Computed values

When the reaction O-H* + Ru(EtCp)(dmpd) → O-Ru(EtCp)* + Hdmpd (Ru(EtCp)(dmpd) = (2,4-dimethylpentadienyl)(ethylcyclopentadienyl)ruthenium) at a full inhibitor layer of (dimethylamino)trimethylsilane (bound by SiMe3(NMe2) + H* → SiC3H9* + C2H7N; 0.7 per nm²) on methylated amorphous SiO2 as a model for SiOCH, with 2.8 Si–CH3 nm⁻² and 1.4 OH nm⁻² (1.45 nm² periodic slab model) is calculated with rev-vdW-DF2//r2SCAN+rVV10 (remark: not checked against measurements; one patch of a glass that a learned potential made; the slab may have a lower form; the top may be a constrained point on the way into the layer), the saddle-point energy relative to the isolated reactants is 1.16 eV and the change in transition-state energy due to the inhibitor (inhibited − uninhibited, most favorable site on each) is 0.68 eV.